At the PBEsol on r2SCAN+rVV10 geometries level, a free-standing (010) film of 6 cation layers cut from polar orthorhombic (Pca21) ZrO2 (polar axis c, with 2 × (O added as a peroxide) on each face per 27 Å² cell) (remark: not checked against measurements) shows a surface energy (mean of both faces, relative to the crystal and free O2 at 0 K) of 1.75 J/m2, an energy relative to the bulk monoclinic (P21/c) phase and free O2 at 0 K of 540.8 meV per cation, an energy of the crystal that it was cut from relative to the bulk monoclinic (P21/c) phase of 52.3 meV per cation, an energy change from the bare film (per O added as a peroxide, taking up O2, negative if favorable) of 0.036 eV and a magnitude of the difference between its faces' vacuum levels of 0.02 eV.

At the one-shot HSE06 on r2SCAN+rVV10 orbitals and geometries level, a freestanding (111)-oriented monoclinic HfO₂ (P21/c) thin film with a thickness of 5 cation layers (per face and per 49 Å² cell: 4 O exchanged, each for 2 F) (remark: not checked against measurements) shows a surface energy (mean of both faces, relative to the crystal and free HF and H2O at 0 K) of -0.67 J/m2, an energy relative to the bulk monoclinic (P21/c) phase and free HF and H2O at 0 K of -203.7 meV per cation, an energy change from the bare film (per O replaced by 2 F, taking up HF and giving off H2O, negative if favorable) of -1.533 eV and a change in ionisation energy from the bare film (from the bulk band edge, mean of both faces) of 2.60 eV.

At the LDA on r2SCAN+rVV10 geometries level, a free-standing (101) film of 6 cation layers cut from tetragonal (P42/nmc) Hf0.5Zr0.5O2 (indexed on a 3.6 × 3.6 × 5.2 Å cell, Hf and Zr in alternate planes, with 2 H2O taken up on each face per 45 Å² cell) (remark: the same calculation in r2SCAN+rVV10 missed its lab check) shows a surface energy (mean of both faces, relative to the crystal and free H2O at 0 K) of 0.30 J/m2 and an energy change from the bare film (per H2O taken up, negative if favorable) of -1.613 eV.